| Crystal | Symmetry | System | Method | Remark | Result |
|---|---|---|---|---|---|
| NbWFe2Ga4Ge4 | I-42m | - | LDA | not the ground state | V/N 15.3 Å^3/atom |
| orthorhombic Co<sub>3</sub>Rh | Cmmm | +1.6% (010) biaxial strain | r2SCAN | - | D(E) averaged from about 0.2 eV below to about 0.2 eV above E<sub>F</sub> 0.824 states/eV per atom; mean Fermi velocity ⟨v<sub>F</sub>⟩ 3.715 10⁵ m/s; spin polarisation near the Fermi level -62.84 %; maximum local spin moment 2.046 μ_B |
| lautite (AsCuS) | - | - | PBEsol | - | D(E) averaged from about 0.4 eV below to about 0.4 eV above E<sub>F</sub> 0.111 states/eV per atom |
| orthorhombic AgAu<sub>2</sub>CuSn<sub>2</sub> | Cmcm | +2.4% biaxial strain parallel to (001), zero out-of-plane strain | PBE | - | computed energy gap 0.00 eV |
| S<sub>4</sub>Se<sub>2</sub>W<sub>3</sub> | - | sheet | HSE06@PBE | doubtful | EA 3.00 eV |
| Hf2ZrTi2N5 | I4/mmm | - | PBE | - | D(E) averaged from about 0.2 eV below to about 0.2 eV above E<sub>F</sub> 0.395 states/eV per atom |
| YInGa2O6 | P-3m1 | on the lattice of ScInGa2O6 | MS2 | - | computed direct band gap 2.859 eV |
| BaMg2Bi2 | P-3m1 | +2.4% uniaxial strain along [0001] | GLLB-SC | - | computed energy gap 1.51 eV |